Q: What does HSE06 give for SrCa4O5 (space group C2/m) (-0.8% biaxial strain in the (001) plane)?
A: The computed smallest direct gap is 5.449 eV.

Task: estimate the LDA result for yttrium sulfide (space group C2/m).
Answer: computed smallest direct gap 1.806 eV
In experiments on Y2S3 (monoclinic, P21/m), the band gap is 2.58 eV.